{"compound": "Nb2CdO6", "space_group": "C2/m, No. 12", "system": "-1.2% biaxial strain parallel to (001)", "method": "DFT (LDA)", "mean atomic volume [Å³ per atom]": 12.7}